Computed values

DFT-r2SCAN predicts that Cl substituting for F (2-fold site) in PdAgF4 (C2/c) (1 in 16) has a lattice parameter a of 7.229 angstrom, a b of 10.83 angstrom, a c-axis lattice parameter of 5.878 angstrom, an avg. dopant–NN distance (2 neighbors) of 2.324 angstrom and a per-atom volume change ΔV/V_0 of 4.112 %.